Q: What does GGA-PBE give for monoclinic TaNb3N4 in C2 (38% unlike-species pairs, C2 ordering) (remark: doubtful: it includes the strain energy of another functional's geometry)?
A: The configurational energy relative to the ordered C2 structure containing 50% unlike pairs is 0.256 meV/atom.

Task: estimate the PET-OMAD-S+D3(BJ) (machine-learned potential) result for In3PAs2 in C2 (C2 order with 56% unlike pairs).
Answer: configurational energy relative to the ordered C2 structure containing 50% unlike pairs 0.835 meV/atom

Q: What does MS2 give for monoclinic Cu2Ga2S3Se in Pc (remark: doubtful: it includes the strain energy of another functional's geometry)?
A: The configurational energy relative to the ordered C2 structure containing 50% unlike pairs is 0.715 meV/atom.